formula  space group  case  functional  result
NbPtGe  Pnma  -  SevenNet-l3i5 (machine-learned potential)  mean atomic volume 16 Å3/atom
MgYRh  #189  -  hybrid DFT (HSE06)  calculated bandgap 0.0 eV
U2Co3Si(10-10) surface  #194  film thickness 4.4 Å  CHGNet 0.3.0 (machine-learned potential)  surface energy γ 1.4 J m-2
HfPdSi  #62  neutral palladium-on-silicon antisite (PdSi), 24-atom supercell  DFT (PBEsol)  calculated gap between the highest occupied and lowest unoccupied levels 0.000 eV